## Ca4MgAg in P4/mmm, neutral Ag interstitial, 24-atom cell, from the pure elements
r2SCAN+SOC results
remark: doubtful: it includes the strain energy of another functional's geometry
E_f: 0.13 eV

## trigonal Ag1 Cl6 K1 Ru1 in P312, neutral interstitial He atom, 27-atom supercell, elemental reference states
r2SCAN+rVV10 results
E_f: 0.01 eV

## TiPtTe4 in P-3m1, neutral Te vacancy (next to 3 Pt), 24-atom cell, from the pure elements
HSE06+D3(BJ) results
remark: doubtful: it includes the strain energy of another functional's geometry
E_f: 2.44 eV

## MgZnSeTe in R3m, neutral Zn vacancy, 28-atom cell, from the pure elements
PET-OMat-S (machine-learned potential) results
E_f: 2.51 eV

## trigonal Pt3 Se8 Ti1 in P-3m1, neutral vacancy on the Se sublattice (site 3 of 4), 36-atom supercell, elemental reference states
HSE06+D3(BJ) results
remark: doubtful: it includes the strain energy of another functional's geometry
E_f: 2.91 eV

## Mg5HfAg4 in P4/mmm, neutral Hf vacancy, 40-atom cell, from the pure elements
BEEF-vdW results
remark: doubtful: it includes the strain energy of another functional's geometry
E_f: 1.81 eV

## SnSSe, neutral S-on-Se antisite in a sheet, 24-atom cell, from the pure elements
DFT-HSE06 results
E_f: -0.06 eV

## tetragonal C5 Ta3 Zr2 in I4/mmm, neutral vacancy on the C sublattice (next to 6 Ta), 50-atom supercell, elemental reference states
PET-MAD-S 1.6 (machine-learned potential) results
E_f: 0.72 eV

## rhombohedral Fe1 La2 Mg1 O6 in R-3, neutral vacancy on the Fe sublattice, 40-atom supercell, elemental reference states
DFT-HSE06 results
remark: doubtful: it includes the strain energy of another functional's geometry
E_f: 9.02 eV

## tetragonal Ga1 Hf12 In3 in P4/mmm, neutral vacancy on the Hf sublattice (site 2 of 5), 32-atom supercell, elemental reference states
DFT-r2SCAN results
E_f: 1.58 eV

## tetragonal In5 Ti1 Zr4 in P4/mmm, neutral vacancy on the Ti sublattice, 40-atom supercell, elemental reference states
DFT-PBEsol results
E_f: 1.03 eV

## monoclinic Ge1 Si1 in C2, neutral vacancy on the Si sublattice (site 1 of 3), 30-atom supercell, Ge-rich conditions
DFT-r2SCAN results
E_f: 3.48 eV